DFT results

compound  space group  system  theory  remark  result
SiO2  P41212  α-cristobalite, uniaxial tension along [001], other stresses relaxed  r2SCAN  past the first instability in r2SCAN  lateral strain normal to both the tensile axis and [100] at 16.2% elongation 1.9 %; lateral strain normal to both the tensile axis and [100] at 17.5% elongation 1.4 %; lateral strain normal to both the tensile axis and [100] at 20% elongation 0.5 %; lateral strain normal to both the tensile axis and [100] at 22.5% elongation -0.4 %; lateral strain normal to both the tensile axis and [100] at 25% elongation -1.2 %; lateral strain normal to both the tensile axis and [100] at 27.5% elongation -2.0 %
TiN  Fm-3m  ordered Si-for-N substitution (1 per 8 N sites), neutral Ti8N7Si cell of symmetry Fm-3m, in tension along [100], other stresses relaxed  r2SCAN  -  lateral strain normal to both the tensile axis and [010] at 1% elongation -0.2 %; lateral strain normal to both the tensile axis and [010] at 2.5% elongation -0.4 %; lateral strain normal to both the tensile axis and [010] at 5% elongation -0.8 %; lateral strain normal to both the tensile axis and [010] at 7.5% elongation -1.2 %; lateral strain normal to both the tensile axis and [010] at 10% elongation -1.5 %; lateral strain normal to both the tensile axis and [010] at 12.5% elongation -1.9 %
RuSi  Pm-3m  relaxed [100] tensile loading at a fixed hydrostatic pressure of −2 GPa, stress and strain measured from equilibrium at that pressure  r2SCAN  -  lateral strain in the [010] direction at 1% elongation -0.2 %; lateral strain in the [010] direction at 2.5% elongation -0.5 %; lateral strain in the [010] direction at 5% elongation -1.0 %; lateral strain in the [010] direction at 7.5% elongation -1.5 %
InP  F-43m  ordered Sb-for-P substitution (1 per 8 P sites), charge-neutral In8P7Sb cell with F-43m symmetry, under [111] uniaxial tensile stress, remaining stresses zero  r2SCAN  -  lateral strain normal to both the tensile axis and [1-10] at 1% elongation -0.2 %; lateral strain normal to both the tensile axis and [1-10] at 2.5% elongation -0.5 %; lateral strain normal to both the tensile axis and [1-10] at 5% elongation -1.0 %; lateral strain normal to both the tensile axis and [1-10] at 7.5% elongation -1.4 %; lateral strain normal to both the tensile axis and [1-10] at 10% elongation -1.7 %; lateral strain normal to both the tensile axis and [1-10] at 12.5% elongation -1.9 %
TaN  P-6m2  WC prototype, [0001] compression, all other stresses zero  r2SCAN  past the first instability in r2SCAN  strain perpendicular to both the compression axis and [2-1-10] at 20% axial shortening 5.3 %
BAs  F-43m  [111] tensile test at a constant confining pressure of 8 GPa, other stresses relaxed, stress and strain measured from the hydrostatically compressed state  r2SCAN  -  lateral strain in the [1-10] direction at 15% elongation -1.0 %; lateral strain in the [1-10] direction at 17.5% elongation -1.1 %; lateral strain in the [1-10] direction at 18.8% elongation -1.1 %; lateral strain in the [1-10] direction at 20% elongation -1.1 %
Ru  Fm-3m  compressive loading in the [110] direction, uniaxial stress state  r2SCAN  past the first instability in r2SCAN  strain perpendicular to both the compression axis and [001] at 8% axial shortening 0.1 %; strain perpendicular to both the compression axis and [001] at 10% axial shortening 0.2 %; strain perpendicular to both the compression axis and [001] at 12% axial shortening 0.5 %; strain perpendicular to both the compression axis and [001] at 14% axial shortening 1.0 %; strain perpendicular to both the compression axis and [001] at 14.7% axial shortening 1.3 %; strain perpendicular to both the compression axis and [001] at 15.4% axial shortening 1.5 %
CuZn  Pm-3m  under uniaxial tension along [100], all other stress components relaxed  r2SCAN  -  lateral strain normal to both the tensile axis and [010] at 7.5% elongation -3.5 %
BN  P63/mmc  layered hexagonal structure, uniaxial tension along [2-1-10], other stresses relaxed  r2SCAN+rVV10  -  lateral strain normal to both the tensile axis and [0001] at 15% elongation -2.6 %; lateral strain normal to both the tensile axis and [0001] at 17.5% elongation -3.0 %; lateral strain normal to both the tensile axis and [0001] at 18.8% elongation -3.1 %; lateral strain normal to both the tensile axis and [0001] at 20% elongation -3.2 %; lateral strain normal to both the tensile axis and [0001] at 22.5% elongation -3.5 %
ZrN  Fm-3m  relaxed [111] tensile loading at a fixed hydrostatic pressure of −2 GPa, stress and strain measured from equilibrium at that pressure  r2SCAN  past the first instability in r2SCAN  lateral strain in the [1-10] direction at 50% elongation -4.5 %
NbAl3  I4/mmm  D0₂₂, [100] uniaxial-stress tension (transverse and shear stresses zero)  r2SCAN  -  lateral strain in the [010] direction at 1% elongation -0.4 %; lateral strain in the [010] direction at 2.5% elongation -0.9 %; lateral strain in the [010] direction at 5% elongation -1.6 %; lateral strain in the [010] direction at 7.5% elongation -2.4 %; lateral strain in the [010] direction at 10% elongation -3.2 %; lateral strain in the [010] direction at 12.5% elongation -4.0 %
Co  Fm-3m  under uniaxial tension along [111], all other stress components relaxed  PBEsol  past the first instability in PBEsol  lateral strain normal to both the tensile axis and [1-10] at 12.5% elongation -1.9 %; lateral strain normal to both the tensile axis and [1-10] at 15% elongation -2.1 %; lateral strain normal to both the tensile axis and [1-10] at 17.5% elongation -2.4 %; lateral strain normal to both the tensile axis and [1-10] at 20% elongation -2.6 %; lateral strain normal to both the tensile axis and [1-10] at 22.5% elongation -2.8 %; lateral strain normal to both the tensile axis and [1-10] at 25% elongation -2.9 %
TiO2  P42/mnm  rutile-type, pulled along [001] with all other stress components at zero  r2SCAN  past the first instability in r2SCAN  lateral strain normal to both the tensile axis and [100] at 30% elongation -7.2 %; lateral strain normal to both the tensile axis and [100] at 32.5% elongation -7.4 %; lateral strain normal to both the tensile axis and [100] at 35% elongation -7.7 %; lateral strain normal to both the tensile axis and [100] at 37.5% elongation -7.9 %; lateral strain normal to both the tensile axis and [100] at 40% elongation -8.0 %; lateral strain normal to both the tensile axis and [100] at 42.5% elongation -8.2 %
Pt  Fm-3m  under uniaxial tension along [111], all other stress components relaxed  r2SCAN  a lower, probably false magnetic state was set aside; past the first instability in r2SCAN  lateral strain normal to both the tensile axis and [1-10] at 20% elongation -4.2 %; lateral strain normal to both the tensile axis and [1-10] at 22.5% elongation -4.4 %; lateral strain normal to both the tensile axis and [1-10] at 25% elongation -4.6 %; lateral strain normal to both the tensile axis and [1-10] at 27.5% elongation -4.8 %; lateral strain normal to both the tensile axis and [1-10] at 30% elongation -5.0 %
CoAl  Pm-3m  compressive loading in the [100] direction, uniaxial stress state  r2SCAN  run without spin, though a magnetic state lies lower at the highest stress; past the first instability in r2SCAN  strain perpendicular to both the compression axis and [010] at 20% axial shortening 7.1 %; strain perpendicular to both the compression axis and [010] at 22% axial shortening 9.2 %; strain perpendicular to both the compression axis and [010] at 24% axial shortening 11.0 %; strain perpendicular to both the compression axis and [010] at 26% axial shortening 12.6 %; strain perpendicular to both the compression axis and [010] at 28% axial shortening 14.7 %; strain perpendicular to both the compression axis and [010] at 30% axial shortening 16.3 %
NbC  Fm-3m  in tension along [111], other stresses relaxed  r2SCAN  -  lateral strain normal to both the tensile axis and [1-10] at 1% elongation -0.3 %; lateral strain normal to both the tensile axis and [1-10] at 2.5% elongation -0.6 %; lateral strain normal to both the tensile axis and [1-10] at 5% elongation -1.1 %; lateral strain normal to both the tensile axis and [1-10] at 7.5% elongation -1.7 %; lateral strain normal to both the tensile axis and [1-10] at 10% elongation -2.1 %